- Fe13Co2Rh5 [I4/mmm], (112) surface: r2SCAN meta-GGA surface energy 2.6 J/m2
- CuTaWO7 [C2/m]: r²SCAN+rVV10 density 6.30 g/cm³, energy above competing phases 184 meV/atom, cohesive energy 6.10 eV/atom, states at Fermi level 0.09 per eV per atom
- iron(III) oxide (Fe2O3) [Pmma], transition: Néel: r²SCAN+U linear response mean-field Néel temperature by linear response 1122 K, Curie-Weiss temperature by linear response -1003 K; vs expt.: Fe2O3 (α, R-3c): Curie-Weiss temperature = -2940 K (from susceptibility well above the Néel temperature)
- KFeSe2 [C2/c]: r²SCAN+rVV10 formation energy -0.9 eV/atom